{"formula": "initially bare cubic TaN(100), then modified (added F: 5.2 per nm²)", "case": "recoil ejection of F from the surface, one trajectory with 6.21 eV imparted along the outward normal to the topmost atom, F, held to the surface by 1 F-Ta bond, 0.77 nm² surface cell at 0 K", "xc": "r2SCAN molecular dynamics", "remark": "the fragment may still share charge with the slab where its flight was stopped", "F kinetic energy perpendicular to the surface at 7.09 fs [eV]": 4.76, "F kinetic energy perpendicular to the surface at 15.59 fs [eV]": 3.07, "F kinetic energy perpendicular to the surface at 24.29 fs [eV]": 2.11, "F kinetic energy perpendicular to the surface at 36.88 fs [eV]": 1.53, "F kinetic energy perpendicular to the surface at 51.23 fs [eV]": 1.24}